DFT results

Q: What does HISS + transition-state theory with a kT/h prefactor give for oxygen vacancy near the a-Al₂O₃/a-InGaZn₄O₇ interface (6.7 Å into the amorphous InGaZn4O7 from interface 2, total charge +1, reaction: H in the O vacancy → the vacancy + H on a nearby anion) (remark: one path at one site in one model; the products have a lower arrangement; not checked against measurements)?
A: The decadic logarithm of the ZPVE-corrected rate constant of the reverse reaction in s⁻¹ at 125 °C is -7.1 and the decadic logarithm of the ZPVE-corrected rate constant of the reverse reaction in s⁻¹ at 400 °C is 1.3.

Task: estimate the DD-PBE0 on HSE06 geometries result for a Si–C defect pair (SiHf–CO) in m-hafnia (charge +3, spin 1/2, on the O site with 3 Hf at a mean 2.08 Å, about C1 symmetry, nucleus: O with 1 Si at 1.75 Å and 3 Hf at 2.20 to 2.42 Å, 2.62 Å from the atom with the most spin).
Answer: ¹⁷O Fermi contact term -7.50 MHz, anisotropic ¹⁷O hyperfine coupling constant b (A∥ = a + 2b) -2.87 MHz, ¹⁷O nuclear quadrupole coupling e²Qq/h -2.63 MHz and ∫(ρ↑ − ρ↓) dV over the atom's Voronoi cell 0.017 electrons

Task: estimate the r²SCAN on r²SCAN+rVV10 geometries result for a surface O atom (bonded to 2 Ga, and to Cl of the adsorbate; 0.3 Å below the adsorbate-free surface's top heavy atom) beside intact adsorbed Cl2 on clean surface of InGaZnO₄ in the amorphous phase (at a coverage of 0.86/nm²) (remark: one small patch, and a learned potential made the glass; partly dissociated, with a bond stretched by over 18%; at best metastable, as a reacted form is lower).
Answer: net Bader charge of the oxygen atom in the ground state -0.94 e and Bader charge on O in the core-hole state, including the charge of the hole -0.66 e

Task: estimate the RPBE on rescaled r²SCAN geometries result for the Ti-O pair (Ti on Ir's site and O off-centre on a vacant Ir site) in Ir (space group Fm-3m) (108-site supercell, 2.81 Å apart, on lattice sites 2.72 Å apart, sharing 1 host neighbour, O beside 3 Ir) (remark: the same calculation in r2SCAN missed its lab check on indium's pairs in Cu and Ag; may include binding to the vacancy beside O; the interaction reaches far, so further shells and periodic images may matter).
Answer: pair binding energy (positive when binding is favorable) -0.050 eV

Q: What does r²SCAN+rVV10 give for the reaction RuCp2 → C10H9Ru* + H* (by C-H scission; RuCp2 = bis(cyclopentadienyl)ruthenium) at a full inhibitor layer of 3-hexyne (bound by hexyne → C6H9* + ½ H2; 3.2 per nm²) on clean (0001) surface of ruthenium (surface cell area 1.57 nm²) (remark: not checked against measurements; a higher saddle may lie on the way; the inhibitors move aside, over an unknown barrier)?
A: The transition-state energy relative to the separated reactants is 2.18 eV, the transition-state energy relative to the adsorbed state is 2.85 eV and the increase in TS energy caused by the inhibitor, relative to the uninhibited surface, each at its best site is 4.26 eV.

Q: What does r²SCAN-D4//ωB97X-D3(BJ) give for the gas-phase dissociative electron attachment e⁻ + HNsBu2 → CH3CH2CH(CH3)NH + CH3CHCH2CH3⁻ (parent molecule: di-sec-butylamine) (remark: not checked against measurements)?
A: The thermodynamic threshold energy at 0 K is 3.31 eV.

Task: estimate the a collision-limit estimate on r²SCAN-D4//PBE0-D3(BJ) result for the gas-phase reaction Ir(acac)(C4H6) → Ir(acac) + butadiene (C4H6: butadiene, acac: acetylacetonato) (remark: not checked against measurements).
Answer: log10 of an upper bound on the high-pressure rate constant in s⁻¹ at 200 °C -25.0, log10 of an upper bound on the high-pressure rate constant in s⁻¹ at 300 °C -17.1 and log10 of an upper bound on the high-pressure rate constant in s⁻¹ at 400 °C -11.6

Task: estimate the HSE06-D3(BJ)//r²SCAN+rVV10 result for the reaction O-H* + Ru(tmm)(CO)3 → O-Ru(CO)3(tmm·H)* (Ru(tmm)(CO)3 = tricarbonyl(trimethylenemethane)ruthenium) at a full inhibitor layer of trimethoxy(propyl)silane (bound by Si(nPr)(OMe)3 + H* → SiC5H13O2* + CH4O; 2.8 per nm²) on amorphous SiO2 with 4.1 OH per nm² (1.45 nm² cell) (remark: not checked against measurements; from a constrained structure, not a true saddle; one patch of a glass that a learned potential made; the slab has a lower form; the true top may be higher).
Answer: transition-state energy relative to the separated reactants 1.94 eV, transition-state energy relative to the adsorbed state 2.39 eV and increase in TS energy caused by the inhibitor, relative to the uninhibited surface, each at its best site 1.82 eV

Task: estimate the rev-vdW-DF2 result for the HCOOH* fragmentation step giving HCO* + OH* on an Rh(111) slab (remark: not checked against measurements).
Answer: reaction energy at infinite separation of the adsorbed species -0.04 eV

Q: What does r²SCAN + a Boltzmann size-effect model give for δ-Ni₅Ga₃ ((010) top surface, current along [001], single crystal, fully diffuse surfaces, setting with a < b) (remark: not checked against measurements; its bulk resistivity comes from a calculation that missed its lab check)?
A: The 295 K resistivity of a square nanowire, 5 nm × 5 nm cross-section is 34.2 μΩ·cm, the 295 K resistivity of a square nanowire, 10 nm × 10 nm cross-section is 23.8 μΩ·cm and the 295 K resistivity of a square nanowire, 20 nm × 20 nm cross-section is 18.3 μΩ·cm.

Task: estimate the DD-RSH-CAM result for Ca incorporated on the Si sublattice (CaSi) in α-silicon nitride (substitutional on Wyckoff letter c (multiplicity 6), nitrogen coordination number 4, mean neighbour distance 1.74 Å).
Answer: charge-state transition level (0/4+) referenced to the VBM 1.36 eV, charge-state transition level (0/4+) under the CBM 5.89 eV, charge-state transition level (−/0) referenced to the VBM 1.78 eV, charge-state transition level (−/0) under the CBM 5.47 eV, charge-state transition level (2−/−) referenced to the VBM 3.52 eV and charge-state transition level (2−/−) under the CBM 3.73 eV

Task: estimate the ωB97M-V//ωB97X-D3(BJ) result for the gas-phase ion-pair formation e⁻ + ZrClBr → ZrBr⁺ + Cl⁻ + e⁻ (remark: not checked against measurements).
Answer: thermodynamic threshold energy at 0 K 8.26 eV

Q: What does HSE06 on r²SCAN geometries give for a Ga atom (with a share of the trapped electrons; neighbours O at 1.82, 1.88 and 1.93 Å; nearest metal Ga at 2.35 Å; 4.18 Å from the defect) at interstitial H (charge -1; as a hydroxyl; nearest metals Zn at 2.3 Å, Zn at 2.4 Å, Ga at 2.4 Å, Zn at 2.7 Å and Zn at 2.9 Å) in amorphous In-Ga-Zn oxide (In:Ga:Zn = 1:3:6) (remark: such values missed their lab check; a learned potential made the glass; metals trap two of the electrons, and in HSE06 such forms are almost never as stable as charge +1)?
A: The ⁷¹Ga quadrupolar coupling constant C_Q is -23.1 MHz and the electric field gradient asymmetry parameter is 0.85.

Q: What does PBE0-D3(BJ)//ωB97X-D3(BJ) give for dissociative electron ionisation of an isolated SnCl₃(OSiH₃) molecule giving neutral SnCl₂(OSiH₃), Cl⁺ and 2 outgoing electrons (remark: not checked against measurements)?
A: The thermodynamic threshold energy at 0 K is 16.50 eV.

Q: What does RPBE give for cubic niobium (Nb) (space group Im-3m, No. 229) (under (123)[11-1] shear, all other stress components relaxed)?
A: The τ_true(γ = 1.4%) is 0.47 GPa, the τ_true(γ = 3.5%) is 1.07 GPa, the τ_true(γ = 7%) is 2.09 GPa, the τ_true(γ = 10.5%) is 3.45 GPa, the τ_true(γ = 14%) is 5.02 GPa and the τ_true(γ = 17.5%) is 6.56 GPa.

Q: What does binary-encounter-Bethe (BEB) theory on Hartree-Fock orbitals with an ωB97M-V threshold give for gaseous InMe2(SiMe3) (name: dimethyl(trimethylsilyl)indium) (remark: not checked against measurements)?
A: The rate coefficient for ionization by electron impact (Maxwell–Boltzmann distribution, k_BT_e = 2 eV) is 8.1e-16 m³/s, the rate coefficient for ionization by electron impact (Maxwell–Boltzmann distribution, k_BT_e = 3 eV) is 5.5e-15 m³/s, the rate coefficient for ionization by electron impact (Maxwell–Boltzmann distribution, k_BT_e = 5 eV) is 3.2e-14 m³/s and the rate coefficient for ionization by electron impact (Maxwell–Boltzmann distribution, k_BT_e = 10 eV) is 1.6e-13 m³/s.

Q: What does r²SCAN+rVV10 give for an O atom (bonded to C, and to Zr of the surface; accepting an H bond from O) of intact adsorbed acetylacetone (enol) on bare monoclinic ZrO2(-111) (coverage 0.75 per nm²) (remark: at best metastable, as a reacted form is lower)?
A: The O–C bond length is 1.32 Å, the bond length between adsorbate O and surface Zr is 2.07 Å, the r(H···A) as hydrogen-bond acceptor from O–H is 2.09 Å and the Δz above the uppermost heavy atom of the adsorbate-free surface is 1.0 Å.

Task: estimate the harmonic transition-state theory on optB88-vdW//rev-vdW-DF2 result for the MoBr(a) → Mo(a) + Br(a) step on a tetragonal MoSi₂(112) slab with Si termination and a pre-existing O adlayer of 12.1 atoms per nm² (supercell area of 1.24 nm²) (remark: the same calculation in rev-vdW-DF2 missed its lab check on clean surfaces' barriers; the surface itself rearranges; the layer rearranges into a higher form than its reference, and a lower one may exist; an adsorbed atom has sunk below the surface; the layer has a lower arrangement that the search missed; may include a further rebuilding of the surface).
Answer: log10 of the reverse rate coefficient in s⁻¹ per surface site at 300 °C, for unit coverages of the reacting species 8.5

Q: What does PBEsol ΔSCF on HSE06 geometries give for the mean line of the regular O atoms inside the amorphous HfO2 in a stack of amorphous La₂O₃ on an amorphous HfO₂ substrate (remark: one small model of the interface; includes this model's interface dipole)?
A: The O 1s BE vs. amorphous La₂O₃ VBM (calibrated to one measured line) is 529.14 eV.

Task: estimate the harmonic transition-state theory on optB88-vdW//rev-vdW-DF2 result for CH₃CH(CH₃)OH* → CH₃CH(CH₃)O* + H* on Ni(111) (remark: the same calculation in rev-vdW-DF2 missed its lab check on barriers).
Answer: lg(k_fwd/s⁻¹) at 200 °C 5.5, lg(k_fwd/s⁻¹) at 300 °C 6.8, lg(k_fwd/s⁻¹) at 400 °C 7.8, log10 of the reverse rate coefficient in s⁻¹ per surface site at 300 °C, for unit coverages of the reacting species 1.0 and common logarithm of the reaction probability per molecule striking the surface from the gas at 300 °C -3.1

Task: estimate the scalar-relativistic r²SCAN result for the hydrogen–titanium neutral-atom pair in isolation (lowest-energy state found, ratio of the interatomic potential to the unscreened nuclear repulsion) (remark: not checked against measurements).
Answer: screening function at r = 0.05 Å 0.710, screening function at r = 0.07 Å 0.634, screening function at r = 0.1 Å 0.540, screening function at r = 0.125 Å 0.479, screening function at r = 0.15 Å 0.429 and screening function at r = 0.2 Å 0.354

Q: What does r²SCAN ΔSCF on r²SCAN+rVV10 geometries give for an O atom (in C5MoO5; bonded to C; 3.6 Å above the adsorbate-free surface's top heavy atom; one of 2 alike) of reacted Mo(CO)6 (split into C5MoO5 (on Mo and O) and CO (on Mo)) on (110) surface of molybdenum with a 2×1 superstructure of oxygen in threefold hollows at half-monolayer coverage (at a coverage of 0.89/nm²) (remark: not checked against measurements; other products may be lower)?
A: The shift in oxygen 1s binding energy, referred to the vacuum level by adding the adsorbate-free surface's work function, from that of oxygen bonded to carbon in molybdenum hexacarbonyl vapor is -1.97 eV, the initial-state part of the O 1s shift (relative to O bonded to C in gaseous hexacarbonylmolybdenum, after adding the adsorbate-free surface's work function) is 0.40 eV and the final-state (screening) part of the O 1s shift (relative to O bonded to C in gaseous hexacarbonylmolybdenum, after adding the adsorbate-free surface's work function) is -2.37 eV.

Q: What does hybrid DFT (HSE06) give for V_O–H complex near the a-Al₂O₃/a-InGa₃Zn₂O₈ interface (0.3 Å deep in a-InGa₃Zn₂O₈, measured from interface 1) (remark: one site in one model; includes a wider rearrangement of the stack; a lower structure may be missing; the passivant doesn't stay bonded at the defect; its depth differs with its charge; not checked against measurements)?
A: The ΔE of the passivation reaction with H₂ molecules as reference, EF = midgap of a-InGa₃Zn₂O₈ (ΔE < 0 exothermic) is -1.64 eV.

Q: What does scalar-relativistic PBE0 give for the technetium–tungsten neutral-atom pair in isolation (for the lowest-energy unrestricted determinant found) (remark: unlike r2SCAN's)?
A: The number of spin-up minus spin-down electrons with the atoms 0.8 Å apart is 1.

Task: estimate the ωB97M-V//ωB97X-D3(BJ) result for the reaction MoH₂Cl₂(g) + e⁻ → MoHCl₂⁺(g) + H⁻(g) + e⁻ (remark: not checked against measurements).
Answer: thermodynamic threshold energy at 0 K 10.55 eV

Q: What does DFT (r2SCAN) give for Ag incorporated on the Zn sublattice (AgZn) in wurtzite zinc oxide (charge -1, atom: Zn with 4 O at 1.91 to 1.99 Å, 3.2 Å from the defect)?
A: The net Bader charge on Zn in the ground state is 1.27 e and the Δq_Bader(Zn) relative to the pristine bulk is 0.00 e.

Q: What does DFT (LDA) give for wurtzite AlN with Gd on 33.3% of the cation sites ((0001) film at +2% biaxial strain, one quasi-random Al32Gd16N48 cell, single domain) (remark: not checked against measurements)?
A: The elastic stiffness coefficient c11 (Voigt notation) is 233 GPa, the elastic stiffness coefficient c12 (Voigt notation) is 120 GPa, the elastic stiffness coefficient c13 (Voigt notation) is 116 GPa, the elastic stiffness coefficient c33 (Voigt notation) is 212 GPa and the elastic stiffness coefficient c44 (Voigt notation) is 79 GPa.

Task: estimate the r²SCAN-D4//ωB97X-D3(BJ) result for dissociative electron ionisation of an isolated AlH₃(C₂H₄) molecule giving neutral AlH₂(C₂H₄), H⁺ and 2 outgoing electrons (remark: not checked against measurements).
Answer: thermodynamic threshold energy at 0 K 16.22 eV

Q: What does DFT (PBEsol) give for S on the Si site at the Σ11 (113)[1-10] symmetric tilt grain boundary in fluorite CoSi₂ (area per solute atom of 0.94 nm²) (remark: not checked against measurements; the fracture surfaces are metastable)?
A: The change in ideal work of separation per segregant atom, Rice-Wang thermodynamic model, segregant at its most favourable site on either fracture surface (negative if embrittling) is -1.65 eV.

Q: What does rev-vdW-DF2//r²SCAN+rVV10 give for the etch step (*Si)3Si• + PF5(g) → (*Si)3SiF + PF4(g) (the dangling bond taking F from PF5) on H-covered Si(111) with one adatom bound to each topmost Si (cell area 1.15 nm²) (remark: not checked against measurements)?
A: The reactant adsorption energy (negative if bound) is -0.21 eV, the energy of the separated products relative to the separated reactants is -0.39 eV, the energy of the adsorbed products relative to the separated reactants is -0.62 eV and the E_des of the gaseous product is 0.23 eV.

Task: estimate the ωB97X-D3(BJ) result for gaseous Si(OMe)3(OiPr) (name: isopropoxytrimethoxysilane).
Answer: Hirshfeld atomic charge of Si 0.55 e, Hirshfeld charge per OMe ligand -0.14 e and net charge on the O-i-Pr group from Hirshfeld population analysis -0.13 e

Task: estimate the r²SCAN with HSE06 band edges result for interstitial Ru (Ruᵢ) in B-niobium(V) oxide (space group C2/c, No. 15) (remark: a lower state may be missing; a further charge may be stable; the carriers may be the host's own; a charge may not be stable).
Answer: highest thermodynamically stable charge state 6 e